## Ca3La2N4 (Cc)
DFT-r2SCAN results
heat of formation: -1.2 eV atom⁻¹

## Ba2Ge2Bi (P21/c)
DFT-r2SCAN results
heat of formation: -0.8 eV atom⁻¹

## CuFeVSe4 (Imma)
r2SCAN+rVV10 results
heat of formation: -0.5 eV atom⁻¹

## Heusler Co2VSi
DFT-r2SCAN results
heat of formation: -0.5 eV atom⁻¹

## La2Re2O7 (Cmc21)
DFT-HSE06 results
heat of formation: -2.4 eV atom⁻¹

## MnZrO4 (I41md)
DFT-r2SCAN results
heat of formation: -2.8 eV atom⁻¹

## Pb5Po2S3 (R-3m)
r2SCAN+rVV10 results
heat of formation: -0.5 eV atom⁻¹

## BiCuTiO4 (Pc)
r2SCAN+rVV10 results
heat of formation: -2.0 eV atom⁻¹